Simulation summary

Formula; Case; Theory; Remark; Result
Sr-doped wurtzite Zn0.67Mg0.33O with Sr on 8.33% of cation sites; zero stress, one Zn28Mg16Sr4O48 special quasirandom structure (SQS), single-domain; DFT-HSE06; not checked against measurements; "piezoelectric constant e33 1.42 C/m²; piezoelectric constant e31 -0.53 C/m²; piezoelectric constant e15 -0.44 C/m²; clamped-film piezoelectric coefficient e31,f -1.30 C/m²"
polar orthorhombic (Pca21) ZrO2 with La on 3.12% of the cation sites, Ga on 3.12% of the cation sites and compensating vacancies on 1.56% of the O sites; stress-free, one quasi-random Zr30LaGaO63 cell, single domain, axis 1 the long one and 3 along the polarization as counted from fluorite; DFT-r2SCAN; not checked against measurements; "piezoelectric constant e33 -1.55 C/m²; piezoelectric constant e31 -1.72 C/m²; piezoelectric constant e32 -1.99 C/m²; piezoelectric constant e15 -0.24 C/m²; piezoelectric constant e24 0.60 C/m²"